DFT results

crystal, system, method, remark, result
gaseous MoO2(Me-amd)⁺, "singlet, cation of: (N,N'-dimethylacetamidinato)dioxomolybdenum", ωB97X-D3(BJ), -, Mo(center)–O(ligand) distance 1.649 Å; Mo(center)–N(ligand) distance 2.005 Å; angle between two Mo–N bonds 68 deg; smallest nitrogen–molybdenum–oxygen angle 119 deg; largest ∠N–Mo–O 120 deg; angle between two Mo–O bonds 107 deg
gaseous MoO⁺, "quartet, cation of: molybdenum monoxide", ωB97X-D3(BJ), a ground state's spin is unsure, distance between the molybdenum and oxygen atoms 1.612 Å
gaseous MoO2F, name: fluorodioxomolybdenum, ωB97X-D3(BJ), -, Mo(center)–O(ligand) distance 1.671 Å; distance between the molybdenum and fluorine atoms 1.863 Å; θ_F-Mo-O 119 deg; angle between two Mo–O bonds 111 deg
transition state of the gas-phase oxygen transfer MoO2F2 + CO → MoOF2 + CO2, on the singlet surface, ωB97X-D3(BJ), -, length of the breaking Mo–O bond 1.81 Å; Mo-O Mayer bond order (breaking bond) 1.28; distance between the C and O atoms of the bond being made 1.63 Å; Mayer bond order of the incipient C···O bond 0.46
gaseous MoO2Cl2(NH3), -, PBE0-D3(BJ), -, "central-atom-to-ligand Mo-O distance 1.672 Å; shortest Mo-Cl bond in the coordination sphere of the central atom 2.276 Å; d_max(Mo-Cl), center to ligand 2.339 Å; central-atom-to-ligand Mo-N distance 2.296 Å; intrinsic atomic orbital charge on the central Mo 1.59 e; net Bader charge on the Mo center 2.53 e"
the gas-phase protolysis MoF6 + CH3OH → Mo(CH3O)F5 + HF, -, ωB97X-D3(BJ), -, interatomic distance R(Mo-O) of the newly created bond in the first product 1.79 Å; Mayer bond order between the newly bonded Mo and O atoms in the first product 1.17; Hirshfeld charge of Mo in the first product 1.09 e; distance between the newly bonded H and F atoms in the second product 0.93 Å; second-product Mayer bond order for the newly created H–F bond 0.97
gaseous MoOCl(NH2)⁻, "doublet, anion of: amidochlorooxomolybdenum", ωB97X-D3(BJ), -, distance between the molybdenum and oxygen atoms 1.679 Å; distance between the molybdenum and chlorine atoms 2.356 Å; distance between the molybdenum and nitrogen atoms 2.001 Å; θ_Cl-Mo-N 120 deg; θ_Cl-Mo-O 121 deg; θ_N-Mo-O 119 deg
the first transition state in the aqueous cleavage of the Mo-O bond of MoO2(OH)-OMoO2OH (a cluster model of MoO3) by HBr, "3 further explicit waters, etchant at 1 mol/L, its parts already together, a path on which the metal first binds the new group; at this point: Mo-Br forms", B3LYP-D4/C-PCM, -, Mo–O distance to the leaving group 1.894 Å; imaginary-mode frequency ν_i (magnitude) 122 1/cm; internuclear distance of the nascent Mo–Br bond 3.245 Å; ∠(incoming group···central atom–leaving group) 80 deg